DFT results

In9Pt13 (#12)
functional: r2SCAN
elastic constant (C46): 7.2 GPa

CeLi3P2 (#164)
functional: r2SCAN
magnetisation: 0.11 T
spin polarisation at Fermi level: 98 %

TiPd4In3 (P4/mmm)
functional: r2SCAN
shear modulus: 38.2 GPa
Young's modulus: 105 GPa
Poisson ratio: 0.38
density: 10 g/cm³
hydrostatic bulk modulus: 141 GPa
universal anisotropy index: 2.3

CrMo4W3 (#123)
functional: r2SCAN
hydrostatic bulk modulus: 261 GPa